Within PBEsol+U, LaNiO2 in P4/mmm, tetragonal is found to have a density of states within about 0.4 eV of the Fermi level of 0.106 states/eV per atom, a spin polarisation near the Fermi level of 54.24 % and a largest spin moment on one atom of 0.974 μB.

Within DFT (LDA), vanadium at the iridium position in rutile-type iridium oxide (substituted fraction x = 1/8) is found to have a density of states within about 0.4 eV of the Fermi level of 0.459 states/eV per atom, a spin polarisation near the Fermi level of 10.72 % and a largest spin moment on one atom of 0.784 μB.

PoSe3 in Im-3m, cubic was studied in optPBE-vdW (remark: doubtful: the k-mesh, or the interpolation on it, may be too coarse), where its density of states within about 0.4 eV of the Fermi level equals 0.496 states/eV per atom.

Within DFT (r2SCAN), gallium at the germanium position (Ga_Ge) (site 2 of 5) in Sn6Ge5Si in P3m1, trigonal (substituted fraction x = 1/15) is found to have a density of states within about 0.4 eV of the Fermi level of 0.097 states/eV per atom.